Simulation summary

Substitutional arsenic on the tin site in tetragonal RhSn2 (space group I4/mcm) (1 in 16) was studied in optB88-vdW, where its density of states within about 0.4 eV of the Fermi level equals 0.406 states/eV per atom.
trigonal BaMg2FeH8 (space group P-3m1) was studied in DFT (LDA), where its calculated widest gap near the Fermi level equals 1.216 eV and its calculated gap between filled and empty levels equals 1.216 eV.
A neutral zinc-on-iridium antisite defect in monoclinic IrAg2Zn5 (space group C2/m) (32-atom cell) was studied in DFT-PBEsol, where its density of states within about 0.4 eV of the Fermi level equals 0.295 states/eV per atom.
Within hybrid DFT (HSE06), orthorhombic Pd5Ag(010) surface (space group Cmmm) (17.6 Å film) is found to have a calculated band gap of 0.00 eV.
Within DFT (LDA), substitutional ruthenium on the rhodium site in monoclinic Sr2Rh2Ga3 (space group C2/m) (1 in 8) (remark: doubtful: the cells may differ in a second way, such as a distortion that only some of them made, so their differences needn't come from the stated change) is found to have a density of states within about 0.4 eV of the Fermi level of 0.453 states/eV per atom.
Within hybrid DFT (HSE06), orthorhombic GaAl4N5(001) surface (space group Immm) (21.7 Å film) is found to have a calculated band gap of 2.38 eV.
A neutral vacant indium site (next to 1 N and 3 P) in monoclinic In4Al2N3P3 (space group Cm) (36-atom cell, from the pure elements) was studied in DFT-PBEsol, where its formation energy equals 1.90 eV.
Nb2VCr (space group C2) was studied in DFT (LDA), where its calculated band gap equals 0.00 eV.
Within r2SCAN+SOC, a neutral vacant sulfur site (next to 1 Sn and 2 Ta) in a sheet of TiSn2TaS8 (36-atom cell) is found to have a density of states within about 0.4 eV of the Fermi level of 0.272 states/eV per atom.
Within TM, rhombohedral CaYSeS(11-20) surface (space group R3m) (4.0 Å film) is found to have a work function of 2.67 eV.
Within DFT (r2SCAN), the (100) surface of K2NiF4-type Ca2SiO4 (space group I4/mmm) (5.3 Å film) is found to have a surface energy of 1.43 J/m2.
A neutral vacant selenium site (3-fold site) in a sheet of YHSe2 (32-atom cell) was studied in r2SCAN+D3(BJ)-ATM, where its calculated widest gap near the Fermi level equals 2.225 eV and its calculated gap between filled and empty levels equals 2.225 eV.